DFT results

Task: estimate the PBEsol result for In2BP2As in Imm2.
Answer: density 5.028 g/cc, ⟨d_NN⟩ 2.188 Å, unit cell dimension a 3.835 Å, lattice parameter b 11.53 Å, lattice constant c 5.638 Å and average of the 4 shortest interatomic distances from the B site 2.092 Å

Q: What does PBEsol give for FeCo2Ni4Ag in Pmm2?
A: The density is 9.529 g/cc, the ⟨d_NN⟩ is 2.457 Å, the unit cell dimension a is 3.568 Å, the lattice parameter b is 3.601 Å, the lattice constant c is 7.004 Å and the average of the 12 shortest interatomic distances from the Ag site is 2.559 Å.

Q: What does PBEsol give for Hf4GaN3 in #194?
A: The density is 12.99 g/cc, the ⟨d_NN⟩ is 2.306 Å, the unit cell dimension a is 3.172 Å, the lattice constant c is 24.22 Å and the average of the 12 shortest interatomic distances from the Ga site is 3.019 Å.

Task: estimate the rev-vdW-DF2 result for InAl2BN4 in #156.
Answer: density 3.514 g/cc, ⟨d_NN⟩ 1.832 Å, unit cell dimension a 3.059 Å, lattice constant c 13.74 Å and average of the 3 shortest interatomic distances from the In site 2.017 Å

Task: estimate the r²SCAN result for NaHTeO4 in P21/c.
Answer: density 3.812 g/cc, ⟨d_NN⟩ 1.624 Å, unit cell dimension a 5.513 Å, lattice parameter b 8.079 Å, lattice constant c 8.886 Å and lattice angle β of the conventional cell 108.3 degrees

Task: estimate the PBEsol result for Nb7Co6 in #166.
Answer: density 9.289 g/cc, ⟨d_NN⟩ 2.514 Å, unit cell dimension a 4.914 Å, lattice constant c 25.75 Å and average of the 12 shortest interatomic distances from the Co site 2.638 Å

Task: estimate the PBE result for Ta2H in #12.
Answer: density 15.61 g/cc, ⟨d_NN⟩ 1.932 Å, unit cell dimension a 4.866 Å, lattice parameter b 3.259 Å, lattice constant c 4.903 Å and lattice angle β of the conventional cell 96.78 degrees

Q: What does r²SCAN give for Al5PAs4 in #160?
A: The density is 3.456 g/cc, the ⟨d_NN⟩ is 2.429 Å, the unit cell dimension a is 3.985 Å, the lattice constant c is 48.80 Å and the average of the 4 shortest interatomic distances from the Al site is 2.440 Å.

Q: What does PBEsol give for TiCuPtAl in P4mm?
A: The density is 9.949 g/cc, the ⟨d_NN⟩ is 2.582 Å, the unit cell dimension a is 2.847 Å, the lattice constant c is 6.868 Å and the average of the 14 shortest interatomic distances from the Cu site is 2.786 Å.

Task: estimate the PBEsol result for Ag2AuI3 in #164.
Answer: density 8.310 g/cc, ⟨d_NN⟩ 2.974 Å, unit cell dimension a 4.214 Å, lattice constant c 10.31 Å and average of the 6 shortest interatomic distances from the I site 2.978 Å

Q: What does PBE give for KSbN2O8 in #148?
A: The density is 3.546 g/cc, the ⟨d_NN⟩ is 1.558 Å, the unit cell dimension a is 4.618 Å, the lattice constant c is 24.11 Å and the average of the 4 shortest interatomic distances from the N site is 1.411 Å.

Q: What does PBEsol give for MgSnO3 in #148 (R-3 configuration, 62% heteroatomic pairs)?
A: The density is 5.471 g/cc, the ⟨d_NN⟩ is 2.003 Å, the unit cell dimension a is 5.318 Å and the lattice constant c is 28.41 Å.

Q: What does PBEsol give for Ba2ZrGeO6 in #38?
A: The density is 6.553 g/cc, the ⟨d_NN⟩ is 2.088 Å, the unit cell dimension a is 7.831 Å, the lattice parameter b is 5.868 Å, the lattice constant c is 5.894 Å and the average of the 5 shortest interatomic distances from the Ba site is 2.794 Å.

Q: What does LDA give for ScLuAl2O6 in #121?
A: The density is 6.591 g/cc, the ⟨d_NN⟩ is 1.913 Å, the unit cell dimension a is 5.078 Å, the lattice constant c is 7.227 Å and the average of the 12 shortest interatomic distances from the Sc site is 2.558 Å.

Task: estimate the PBE result for CrMnSe2 in #123.
Answer: density 5.703 g/cc, ⟨d_NN⟩ 2.677 Å, unit cell dimension a 3.786 Å, lattice constant c 5.381 Å and average of the 6 shortest interatomic distances from the Se site 2.682 Å

Q: What does PBEsol give for LiAgNiTe2 in #12?
A: The density is 5.871 g/cc, the ⟨d_NN⟩ is 2.639 Å, the unit cell dimension a is 8.028 Å, the lattice parameter b is 6.846 Å, the lattice constant c is 5.284 Å and the lattice angle β of the conventional cell is 123.4 degrees.